Calculated properties

PBE run on TaC (tantalum carbide) (F-43m), neutral carbon monovacancy, 32-atom cell finished: average displacement of first-nearest-neighbor atoms away from the defect site = -0.081 Å, largest displacement of a host atom = 0.081 Å
vdW-DF-C09 run on alpha-titanium nitride bromide (Pmmn) finished: calculated band gap = 0.6 eV
PBEsol run on LuYO3 (P2/m) finished: mean bond length at the Lu site for 7-fold coordination = 2.329 Å
PBEsol run on Si3C (P-4m2) finished: electronic density of states near the Fermi level (within about 0.4 eV) = 0.139 states/eV per atom
PW91 run on WCu (110) surface (P4/mmm), 14.9 Å film finished: calculated band gap = 0.0 eV
SCAN run on Mg4SnSi3N8 (C2), neutral antisite magnesium on the silicon sublattice (site 2 of 2), 32-atom cell, from the pure elements (remark: doubtful: it includes the strain energy of another functional's geometry) finished: ΔE_f = 4.9 eV
HSEsol run on Sr2ZrRuO6 (I4/m), fluorine substituting for oxygen (6-fold site), 16.7% F finished: total magnetization of the cell = 1 μB, largest local magnetic moment (spin contribution) = 0.817 μB
revPBE run on 4H-Ge (P63/mmc), (0001) surface, 6.7 Å film, hydrogen-capped finished: calculated lowest direct bandgap = 0.657 eV